DFT results

Within r2SCAN, FeCo7 (Fm-3m) is found to have a volume of 10.9 Å³/atom. Nb6Mo5Pt (Immm) was studied in r2SCAN, where its density equals 10.24 g/cm³, its mean distance to the nearest neighbour equals 2.769 Å, its lattice constant a equals 4.550 Å, its lattice constant b equals 6.433 Å, its lattice constant c equals 13.65 Å and its mean distance from the Pt site to its 14 nearest neighbours equals 2.982 Å. PbSnZn2S4 (R3m) was studied in SevenNet-l3i5 (machine-learned potential) (remark: doubtful: it relaxed to a cell whose proportions differ from the given one's by over 8%), where its volume equals 25.0 Å³/atom. AlBNP (C2/m) (at 10 GPa) was studied in rev-vdW-DF2, where its calculated band gap equals 1.20 eV. Pd5Cu4 (I4/mmm) (+1% biaxial strain in the (100) plane) was studied in LDA, where its density of states within about 0.2 eV of the Fermi level equals 0.782 states/eV per atom. Ni2TlSe2 (I4/mmm) was studied in r2SCAN, where its density of states within about 0.2 eV of the Fermi level equals 0.931 states/eV per atom. Within r2SCAN, MgZnPt3Si (R3m) is found to have a volume of 15.7 Å³/atom. C20H8N2S4 (P21) (at 4.5 GPa) was studied in rVV10, where its mean electron mass equals 5.79 m_e. LiLuPdGe (F-43m) was studied in r2SCAN, where its bulk modulus equals 101 GPa. Within MACE-MPA-0 (machine-learned potential), CsScS2 (R-3m) is found to have an energy of formation of -1.68 eV/atom. Cu2HgSnS4 (Aem2) was studied in PET-OMat-S (machine-learned potential), where its energy relative to the I-42m order equals 58.17 meV/atom. Within PET-OMAD-S+D3(BJ) (machine-learned potential), GaSCl (Amm2) (+0.75% biaxial strain in the (001) plane) (remark: doubtful: it relaxed to a cell whose proportions differ from the given one's by over 8%) is found to have a volume of 23.7 Å³/atom.